Computed values

compound  symmetry  system  functional  remark  result  expt.
Ba2CeThN4  P2/m  -  HSE  -  computed least direct gap 0.94 eV; computed band gap with spin-orbit coupling 0.62 eV; computed least direct gap with spin-orbit coupling 0.62 eV  -
La$_{2}$Au$_{4}$AlSi$_{3}$  P-4m2, no. 115  -  r²SCAN  -  electrons per atom (filled shells, La 5d) 2.3; band centre from the Fermi level (filled shells, La 5d) -2.78 eV; electrons per atom (filled shells, La 4f) 0.2; band centre from the Fermi level (filled shells, La 4f) -2.09 eV; electrons per atom (filled shells, Au 5d) 9.5; band centre from the Fermi level (filled shells, Au 5d) -5.75 eV  -
CsRbKH$_{3}$  P2$_{1}$/m, no. 11  -  r²SCAN  -  r2SCAN gap without the coupling 3.22 eV  -
KBeScTe$_{3}$  Cmcm, no. 63  -  r²SCAN+rVV10  -  mean electron effective mass 0.63 electron masses  -
Cm$_{2}$O$_{2}$S  P-3m1, no. 164  -  r²SCAN shifted to the HSE06 gap  -  onset of direct absorption at 1 per μm 4.02 eV; computed onset above band gap 0.27 eV; onset of direct absorption at 10 per μm 4.45 eV; direct absorption at 589 nm 0.00 per μm; efficiency of an ideal solar cell 0.5 μm thick by direct absorption 0.0 %  -
Cu$_{2}$Au$_{6}$Ge  C2/m, no. 12  -  r²SCAN  -  formation energy 0.0 eV per atom  -
Zr$_{6}$RuRh$_{5}$  Cmmm, no. 65  -  r²SCAN  -  mean Bader charge (Zr) 1.57 e; mean Bader charge (Ru) -1.52 e; mean Bader charge (Rh) -1.58 e  -
Sr$_{2}$Nb$_{2}$O$_{5}$N  P4/mmm, no. 123  -  r²SCAN  -  mean Bader basin volume (Sr) 16.4 Å³; mean Bader basin volume (Nb) 9.4 Å³; mean Bader basin volume (O) 13.1 Å³; mean Bader basin volume (N) 14.7 Å³  -
Hf3VSe8  R-3m  -  r²SCAN+rVV10  -  states at Fermi level with spin-orbit coupling 0.27 per eV per atom  -
CoRh$_{2}$Ga$_{3}$  P4/mmm, no. 123  -  r²SCAN  -  log moment slope with log volume 2.20; hydrostatic bulk modulus 195 GPa  -
TaVC  P3m1, no. 156  -  r²SCAN  -  bulk modulus 250 GPa  -
TlYSeS  P63mc  -  r²SCAN+rVV10  -  nearest neighbours (Y–S) 2.74 Å; nearest neighbours (Y–Se) 2.87 Å; nearest neighbours (Tl–Se) 3.23 Å  -
monoclinic cobalt monogermanide  C2/m, no. 12  -  r²SCAN  -  interband ε2 (3 eV) 11; interband ε2 (5 eV) 16  -
C$_{8}$H$_{14}$N$_{2}$O$_{5}$  Cc, no. 9  -  r²SCAN+rVV10  -  mean electron effective mass 6.20 electron masses  -
BaPtBi2  Cmcm  -  r²SCAN+rVV10  -  unscreened plasma energy of free electrons 3.63 eV; least unscreened plasma energy over polarisations 2.31 eV; lowest plasmon 10.75 eV; plasmonic quality −ε1/ε2 at 633 nm 0.01; sunlight absorbed by an opaque piece 46 %; daylight through a 10 nm film 33 %  -
neptunium monocarbide (NpC)  R-3m, no. 166  -  r²SCAN  -  magnetisation 1.10 T; spin polarisation at Fermi level 46 %  NpC (Fm-3m): saturation moment per atom = 0.7 μB
Ca$_{3}$Ni$_{2}$Si$_{4}$O$_{14}$  C2/c, no. 15  -  r²SCAN+U  -  effective density of valence states at 300 K 7.2e+20 per cm³; distance to the next valence band of its spin 0.00 eV; distance to the valence top of the other spin 0.01 eV  -
tetragonal yttrium digermanate  -  -  GW (G0W0@r²SCAN)  -  computed least direct gap 6.71 eV; quasiparticle weight at valence top 0.78; quasiparticle weight at conduction bottom 0.84; computed band gap with spin-orbit coupling 6.70 eV; computed least direct gap with spin-orbit coupling 6.70 eV  -
AgC3N2H6S  P-1  -  r²SCAN+rVV10  -  nearest neighbours (N–H) 1.02 Å; nearest neighbours (C–H) 1.09 Å; nearest neighbours (C–N) 1.17 Å; nearest neighbours (C–S) 1.64 Å; nearest neighbours (Ag–N) 2.24 Å  -
Sc$_{4}$Ir$_{7}$P$_{6}$  Im-3m, no. 229  -  r²SCAN  metallic, and in good metals electrons carry most of the heat  bulk over shear modulus 2.87; longitudinal sound speed 5.17 km/s; transverse sound speed 2.52 km/s; mean sound speed 2.83 km/s; Debye temperature 343 K; minimum lattice thermal conductivity 0.94 W/(m K)  -
Tl$_{4}$MnPu$_{3}$O$_{12}$  Im-3m, no. 229  -  r²SCAN+U  -  site moments (Mn) 4.30 μB; site moments (Pu) 2.15 μB  -
Mn$_{2}$Si  Pnma, no. 62  -  r²SCAN  -  plasma frequency 2.85 eV; rms Fermi velocity 2.92 ×10⁵ m/s; resistivity times mean free path 19.4 ×10⁻¹⁶ Ω m²; lowest plasma frequency 2.43 eV; highest plasma frequency 3.47 eV; resistivity times mean free path along best axis 13.9 ×10⁻¹⁶ Ω m²  -
RhPdSn  Pnma, no. 62  119Sn Mössbauer spectrum  r²SCAN  -  isomer shift against CaSnO3 or SnO2 (Sn) 1.45 mm/s; quadrupole splitting (Sn) -0.90 mm/s; field gradient Vzz (Sn) 10.8 ×10²¹ V/m²; field gradient's asymmetry (Sn) 0.25  -
La$_{4}$PtSeS$_{2}$  P2/m, no. 10  -  r²SCAN+rVV10  metallic, and in good metals electrons carry most of the heat  bulk over shear modulus 2.27; longitudinal sound speed 4.19 km/s; transverse sound speed 2.21 km/s; mean sound speed 2.47 km/s; Debye temperature 246 K; minimum lattice thermal conductivity 0.54 W/(m K)  -
Mo$_{12}$NiAl$_{3}$  Pmmm, no. 47  -  r²SCAN  -  colour CIELAB (L*) 82; colour CIELAB (a*) 0.00; colour CIELAB (b*) 1; colour CIELAB (C*) 1  -
MnSiB  P2$_{1}$/m, no. 11  -  r²SCAN  -  field gradient Vzz (B) -0.90 ×10²¹ V/m²; field gradient's asymmetry (B) 0.63; quadrupole coupling size (B) 0.880 MHz; highest NQR line (B) 0.468 MHz  -
BiCrF6  R-3  -  GW (G0W0@r²SCAN)  -  computed least direct gap 5.62 eV; distance between the two spins' valence tops 1.83 eV; distance between the two spins' conduction bottoms 1.17 eV; quasiparticle weight at valence top 0.74; quasiparticle weight at conduction bottom 0.76  -
Y$_{5}$PtGa$_{2}$  Pbam, no. 55  -  r²SCAN  -  permittivity at 633 nm (ε1) -2.8; permittivity at 633 nm (ε2) 18  -
ScTaFe2  P4/mmm  -  r²SCAN  -  permittivity at 633 nm (ε1) 6.2; permittivity at 633 nm (ε2) 24  -
Sc$_{2}$IrCu  P4/mmm, no. 123  -  r²SCAN  -  states at the Fermi level 0.54 per eV per atom  -
Fr$_{2}$NiF$_{5}$  P4/mmm, no. 123  -  HSE  -  computed least direct gap 3.61 eV; computed band gap with spin-orbit coupling 3.61 eV  -
HfVFe  Imma, no. 74  -  r²SCAN  -  plasma frequency 3.90 eV; rms Fermi velocity 3.84 ×10⁵ m/s; resistivity times mean free path 12.9 ×10⁻¹⁶ Ω m²; lowest plasma frequency 3.70 eV; highest plasma frequency 4.03 eV; resistivity times mean free path along best axis 12.0 ×10⁻¹⁶ Ω m²  -